Within DFT-r2SCAN, ordered Cd0.75Hg0.25S [P3m1, trigonal] (+2% axial strain along [11-20] at fixed cross-section) is found to have a mean electron effective mass of 0.11 electron masses.

Within DFT-PBEsol, In2GaAlO6 [Cm] (-1% uniaxial strain along [010]) is found to have a calculated band gap of 1.41 eV.